{"formula": "Al2Pd8Hf", "sg": "Immm", "case": "(001) face, 12.2 Å thick film", "xc": "PBEsol", "computed Eg [eV]": 0.00}
{"formula": "Pb4SSeTe2", "sg": "P4mm", "xc": "HSE06", "computed Eg [eV]": 0.66}